Simulation summary

DFT (PBEsol) predicts that orthorhombic Fe$_{5}$Ir$_{3}$ (Cmmm) has a mean spin polarisation of the phonon-limited current of 47 %, a phonon-limited current spin polarization P, maximized over direction of 54 %, a magnitude of the mean phonon-limited current spin polarization of 47 % and an electrical resistivity due to phonon scattering at 300 K along the least resistive direction of 24.41 μΩ-cm.